Simulation summary

| Crystal | Space group | Theory | Energy relative to the F-43m order [meV/atom] |
|---|---|---|---|
| tetragonal TaCoSi | #131 | RPA@r2SCAN | 400.1 |